Zr<sub>2</sub>MoN<sub>3</sub> (I4/mmm); MACE-MPA-0 (machine-learned potential); elastic tensor component C<sub>44</sub>: 67.02 GPa; maximum phonon frequency at Γ (simulation cell): 497.7 cm-1; ν<sub>H</sub>: 0.332; polycrystalline longitudinal sound velocity: 7.303 km/s; v<sub>t</sub> (polycrystal): 3.659 km/s; θ<sub>D</sub> from the mean sound velocity: 538.5 K
wurtzite aluminum antimonide; DFT (r2SCAN); calculated E<sub>g</sub>^dir: 1.381 eV [measured: AlSb (phase not stated): smallest direct gap = 2.38 eV (25 K)]
Co<sub>3</sub>Cu<sub>3</sub>Cd<sub>2</sub>N<sub>2</sub> (P-4m2); DFT (PBE); near-Fermi-level density of states (DOS, window half-width ≈ 0.2 eV): 0.463 states/eV per atom; spin polarization around the Fermi energy: -42.66 %; largest on-site spin moment: 1.000 Bohr magnetons
CaScFe<sub>4</sub> (F-43m); MACE-MPA-0 (machine-learned potential); G<sub>VRH</sub>: 47.42 GPa; VRH Young's modulus: 121.2 GPa; elastic tensor component C<sub>11</sub>: 144.7 GPa; elastic tensor component C<sub>12</sub>: 64.55 GPa; elastic tensor component C<sub>44</sub>: 53.08 GPa
Pt3Se4Te2, sheet, -1% biaxial strain in its plane; PET-OMat-S (machine-learned potential); strain-induced change in total energy: 2.100 meV per atom; avg. in-plane σ<sub>2D</sub> (tension > 0): -2.372 N/m
yttria (P-3m1), same cell size and shape as La<sub>2</sub>O<sub>3</sub>; PBE0; calculated band gap: 5.72 eV [measured: unstrained Y2O3 (Ia-3): band gap = 5.6 eV (approximate)]
TiNb<sub>3</sub>Co<sub>4</sub> (P4/mmm), -1% equibiaxial strain in (001); DFT (PBE); unit-cell parameter a: 6.058 angstrom; c: 3.081 angstrom; density ρ: 8.260 g/cm^3; mean NN distance: 2.612 angstrom; shortest Nb–X distance (X in the first shell): 2.639 angstrom; distance from niobium to the furthest atom in its first coordination sphere: 3.081 angstrom
alpha-gallium nitride, +2.4% equibiaxial strain in (11-20); PET-MAD-S 1.6+D3(BJ) (machine-learned potential); strain-induced change in total energy: 15.80 meV per atom; average in-plane stress (σ<sub>xx</sub> + σ<sub>yy</sub>)/2 (tensile > 0): 9.141 GPa
NiAs-type molybdenum mononitride, +2% uniaxial deformation along [1-100]; DFT (LDA); unit-cell parameter a: 2.859 angstrom; c: 5.587 angstrom; density ρ: 9.351 g/cm^3; mean NN distance: 2.153 angstrom; shortest N–X distance (X in the first shell): 2.153 angstrom; distance from nitrogen to the furthest atom in its first coordination sphere: 2.158 angstrom [measured: unstrained MoN (hexagonal): density = 9.18 g/cm³ (theoretical density)]
PbGePAs (R3m); PBE0; calculated band gap: 1.54 eV
Sr<sub>3</sub>FeSi<sub>5</sub>O<sub>14</sub> (P1); PBE+U; magnetic moment per atom: 0.17 Bohr magnetons per atom
Zr<sub>2</sub>NbN<sub>3</sub> (P-3m1); DFT (PBEsol); density ρ: 7.760 g/cm^3; mean NN distance: 2.236 angstrom; unit-cell parameter a: 3.180 angstrom; c: 7.753 angstrom; avg. NN distance at the Zr site (6 neighbors): 2.260 angstrom